| Crystal | Case | Theory | ⁶⁷Zn quadrupolar coupling constant C<sub>Q</sub> [MHz] | Atomic spin population (Voronoi partitioning) [electrons] |
|---|---|---|---|---|
| wurtzite ZnO | Se substitutional on O (Se<sub>O</sub>), charge +1, spin 1/2, about C1 symmetry, nucleus: Zn with 3 O at 1.92 to 1.93 Å and 1 Se at 2.49 Å, 2.49 Å from the atom with the most spin | PBEsol on HSE06 geometries | 36.5 | 0.033 |